Calculated properties

According to r2SCAN+rVV10, interstitial B at the coincidence interface of Si-terminated CoSi2(111) with two sheets of graphene (most favourable site, one solute atom every 1.10 nm², surface cells coinciding 3:7, rotation angle 10.9°, graphene strained 0.1%/0.1%) (remark: an idealized interface, with no sites tried inside the graphene) has a minimum B-Si distance from the solute of 2.17 angstrom and a Bader partial charge of the B impurity atom of -1.54 e.